Simulation summary

Task: estimate the r²SCAN with HSE06's shift result for As$_9$Sb$_{60}$Te$_{31}$ glass (remark: a learned potential made the glass; this method failed a lab check: Tauc gap, between like materials).
Answer: calculated Tauc optical gap 0.229 eV

Task: estimate the r²SCAN with HSE06's shift result for amorphous Si89Zr11 oxynitride with 76% N (remark: a learned potential made the glass).
Answer: calculated Tauc optical gap 3.62 eV and optical constant n at 633 nm 2.038

Q: What does r²SCAN with HSE06's shift give for amorphous Ti28Si25Zr25Ge22 oxide (remark: a learned potential made the glass)?
A: The calculated Tauc optical gap is 4.47 eV and the optical constant n at 633 nm is 1.910.

Task: estimate the r²SCAN with HSE06's shift result for 50.4Al$_2$O$_3$·49.6TiO$_2$ glass (remark: a learned potential made the glass).
Answer: calculated Tauc optical gap 4.26 eV and optical constant n at 633 nm 1.948

Task: estimate the r²SCAN with HSE06's shift result for amorphous La68Zr32 oxynitride with 24% N (remark: a learned potential made the glass).
Answer: calculated Tauc optical gap 3.35 eV and optical constant n at 633 nm 2.293

Q: What does r²SCAN with HSE06's shift give for 73.8HfO$_2$·23.6SiO$_2$·2.6Nb$_2$O$_5$ glass (remark: a learned potential made the glass)?
A: The calculated Tauc optical gap is 4.63 eV and the optical constant n at 633 nm is 1.960.

Task: estimate the r²SCAN with HSE06's shift result for 25.6Al$_2$O$_3$·40ZnO·18.4P$_2$O$_5$·16B$_2$O$_3$ glass (remark: a learned potential made the glass).
Answer: calculated Tauc optical gap 5.34 eV and optical constant n at 633 nm 1.598

Task: estimate the r²SCAN with HSE06's shift result for 59.1HfO$_2$·13.6Al$_2$O$_3$·27.3ZrO$_2$ glass (remark: a learned potential made the glass).
Answer: calculated Tauc optical gap 5.33 eV and optical constant n at 633 nm 2.045

Task: estimate the r²SCAN with HSE06's shift result for Sb$_{56}$Te$_{19}$S$_{25}$ glass (remark: a learned potential made the glass; this method failed a lab check: Tauc gap, between like materials).
Answer: calculated Tauc optical gap 0.452 eV

Q: What does r²SCAN with HSE06's shift give for amorphous As22Ge15Te63 (remark: a learned potential made the glass; this method failed a lab check: Tauc gap, between like materials)?
A: The calculated Tauc optical gap is 0.638 eV.

Q: What does r²SCAN with HSE06's shift give for 45.1Al$_2$O$_3$·30.1ZrO$_2$·19.5PbO·5.3Ta$_2$O$_5$ glass (remark: a learned potential made the glass)?
A: The calculated Tauc optical gap is 4.59 eV and the optical constant n at 633 nm is 1.915.

Q: What does r²SCAN with HSE06's shift give for amorphous Si50Ca32Y18 oxynitride with 47% N (remark: a learned potential made the glass)?
A: The calculated Tauc optical gap is 4.27 eV and the optical constant n at 633 nm is 1.908.

Q: What does r²SCAN with HSE06's shift give for 88.3SnO$_2$·11.7In$_2$O$_3$ glass (remark: a learned potential made the glass)?
A: The calculated Tauc optical gap is 2.13 eV and the optical constant n at 633 nm is 2.102.

Task: estimate the r²SCAN with HSE06's shift result for Ge$_{26}$Sb$_{12}$Se$_{43}$S$_{19}$ glass (remark: a learned potential made the glass; this method failed a lab check: Tauc gap, between like materials).
Answer: calculated Tauc optical gap 1.63 eV

Task: estimate the r²SCAN with HSE06's shift result for As$_5$Se$_{95}$ glass (remark: a learned potential made the glass; this method failed a lab check: Tauc gap, between like materials).
Answer: calculated Tauc optical gap 1.59 eV

Q: What does r²SCAN with HSE06's shift give for 40.8Ta$_2$O$_5$·26.8SiO$_2$·22.5TiO$_2$·9.9HfO$_2$ glass (remark: a learned potential made the glass)?
A: The calculated Tauc optical gap is 4.52 eV and the optical constant n at 633 nm is 2.002.